Calculated properties

| Compound | Case | Theory | Remark | Layer-averaged cation Bader charge (cation layer 1 from the surface, mean of top and bottom) [e] | Layer-averaged cation Bader charge (cation layer 2 from the surface, mean of top and bottom) [e] | Layer-averaged cation Bader charge (cation layer 3 from the surface, mean of top and bottom) [e] |
|---|---|---|---|---|---|---|
| free-standing (100) slab of nonpolar orthorhombic (Pbcn) ZrO2 with 6 cation layers | indexed on a 5.0 × 5.6 × 5.2 Å cell, with 1 × (O replaced by 2 F) on each face per 29 Å² cell | r2SCAN+rVV10 | not checked against measurements; the Pbcn crystal isn't quite a minimum | 2.68 | 2.67 | 2.68 |